DFT results

r2SCAN+rVV10 gives a surface O atom (bonded to Hf, and to Hf of the adsorbate; accepting an H bond from O; level with the adsorbate-free surface's top heavy atom) beside the adsorbed product of the step O-Hf(NEtMe)3* + O3 → O-Hf(NEtMe)2(NMeCHMe-OOOH)* (earlier: Hf(NEtMe)4 binds at O-H and loses NEtMe as HNEtMe) on hydroxylated monoclinic HfO2(-111), with 2.3 terminal OH and 2.3 bridging OH per nm² (coverage 0.76 per nm²) (remark: the product may have lower forms) an O-Hf bond distance of 2.06 Å, a d(O–Hf_ads) of 1.90 Å and a hydrogen-bond distance to the H of the donor O–H group of 1.93 Å.
r2SCAN+rVV10 gives an O atom (in C10H12HfLaO3; bonded to Hf and La; accepting an H bond from O) of the adsorbed product of the step Hf-O-H* + LaCp3 → Hf-O-La(C5H5)2* + CpH (earlier: HfCl4 binds at O-H and loses Cl as HCl, then H2O replaces the grafted group's Cl with OH, releasing HCl (three times)) on SiO2(101) (α-cristobalite, single SiOH: 4.9 nm⁻²) (coverage = 0.61/nm2) (remark: the product may have lower forms) an O-Hf bond distance of 1.94 Å, an O-La bond distance of 2.30 Å, a hydrogen-bond distance to the H of the donor O–H group of 1.69 Å and a z coordinate relative to the highest non-hydrogen atom of the slab without adsorbate of 1.3 Å.